Calculated properties

- Mg5Cd3S8 (P-4): DFT (PBEsol) conduction-band effective mass 0.22 m₀
- Al<sub>3</sub>PAs<sub>2</sub> (I-4m2): DFT (PBE) (remark: doubtful) conduction-band effective mass 0.33 m₀
- BaSr2P2O8 (R-3m), +4.5% biaxial strain in the (0001) plane: RPBE conduction-band effective mass 0.43 m₀
- α-quartz beryllium fluoride (P3<sub>1</sub>21): DFT (PBE) conduction-band effective mass 0.67 m₀
- Sn<sub>2</sub>SiS<sub>4</sub> (P2<sub>1</sub>/c): rev-vdW-DF2 (remark: doubtful) conduction-band effective mass 0.82 m₀
- YSc<sub>4</sub>GaN<sub>6</sub> (Cm): DFT (r2SCAN) conduction-band effective mass 0.30 m₀
- La<sub>2</sub>LuAl<sub>3</sub>O<sub>9</sub> (Cmmm): DFT (r2SCAN) conduction-band effective mass 0.53 m₀
- Cd2Hg2Cl3I5 (Pmm2): rSCAN conduction-band effective mass 0.30 m₀
- MgZnO2 (R-3m), -1.2% uniaxial strain along [0001]: DFT (PBEsol) conduction-band effective mass 0.26 m₀
- W<sub>2</sub>Mo<sub>2</sub>STe<sub>7</sub> (Pm): rev-vdW-DF2 (remark: doubtful) conduction-band effective mass 0.57 m₀
- gold monobromide (P4<sub>2</sub>/ncm), -1.2% biaxial strain in the (001) plane: r²SCAN+D3(BJ) conduction-band effective mass 0.65 m₀
- NaInF<sub>4</sub> (R-3m): DFT (PBE) conduction-band effective mass 0.56 m₀
- SnGeO<sub>3</sub> (C2/m): r²SCAN+D3(BJ) (remark: doubtful) conduction-band effective mass 0.34 m₀
- W<sub>3</sub>MoS<sub>8</sub> (P-6m2), +2.4% biaxial strain in the (0001) plane: GFN1-xTB (tight binding) conduction-band effective mass 0.79 m₀
- PbZnS2 (Cm), +0.75% biaxial strain in the (010) plane: DFT (LDA) conduction-band effective mass 0.20 m₀
- HfZr3Se8 (P1): DFT (PBE) conduction-band effective mass 0.70 m₀